{"formula": "otherwise H-covered Si(001)-2×1 with rebonded SB steps", "case": "reaction Si3H8(g) → SiH(SiH3)2* + H* (dissociative adsorption) at the two atoms of the upper terrace's last dimer (bare Si and bare Si), 4.73 nm² cell", "xc": "HSE06-D3(BJ)//r2SCAN+rVV10 with a CCSD(T) cluster correction", "remark": "r2SCAN+rVV10 missed its lab check on barriers", "activation barrier relative to the adsorbed state [eV]": 0.36, "transition-state energy relative to the separated reactants [eV]": -0.11, "reverse activation energy [eV]": 2.43, "overall energy barrier (largest rise from any state to a later one) [eV]": 0.36}
{"formula": "amorphous SiO2 with 4.1 OH/nm²", "case": "reaction C3H9Si* + NH3 → C3H11NSi + H* at a full inhibitor layer of (dimethylamino)trimethylsilane (bound by SiMe3(NMe2) + H* → SiC3H9* + C2H7N; 2.8 per nm²), 1.45 nm² cell", "xc": "ωB97M-V//r2SCAN+rVV10", "remark": "r2SCAN+rVV10 missed its lab check on layers' densities and losses; one patch of a glass that a learned potential made; the slab has a lower form", "activation energy from the adsorbed state [eV]": 1.30, "transition-state energy relative to the separated reactants [eV]": 0.94, "E(adsorbed products) − E(separated reactants) [eV]": 0.34, "reaction energy between isolated reactants and isolated products [eV]": 1.10, "product desorption energy [eV]": 0.77}